Simulation summary

Within PET-OMat-S (machine-learned potential), ScGaO3 [P6_3/mmc, No. 194] (+1.2% biaxial strain parallel to (11-20)) is found to have a volume of 11.5 Å³/atom.
AlGaAs2 [Pmn21] was studied in r2SCAN+D3(BJ) (remark: doubtful: it includes the strain energy of another functional's geometry), where its energy relative to the P3m1 order equals 0.140 meV/atom.
Within PBEsol, LaBiAl2O6 [R32, No. 155] is found to have a hole mass (harmonic mean over directions) of 1.841 m_e.
ordered Mg0.375Zn0.625O [Pm, No. 6] ([001], [010] shear strain component = +2.25%) was studied in PBEsol+D3, where its energy relative to the unstrained cell equals 0.687 meV/atom and its shear stress equals 0.834 GPa.
Co2Ni2GeSi3 [Pm, No. 6] (-2% strain applied along the [001] axis) was studied in PBEsol, where its volume equals 11.9 Å³/atom.
ordered Si2.5Ge0.5C2 [R3m, No. 160] was studied in GFN1-xTB (tight binding), where its lowest optical phonon at the zone centre (negative if imaginary) equals 52.79 cm⁻¹.
Within BLYP, O3-LiCoO2 (-1% biaxial strain parallel to (11-20)) is found to have a lowest optical phonon at the zone centre (negative if imaginary) of 217.3 cm⁻¹.
SrIn2Ag [P4/mmm, No. 123] (+3% strain applied along the [100] axis) was studied in PBE, where its density of states within about 0.2 eV of the Fermi level equals 0.385 states/eV per atom, its mean Fermi velocity equals 6.440 10⁵ m/s and its uniaxial stress, positive in tension equals 0.953 GPa.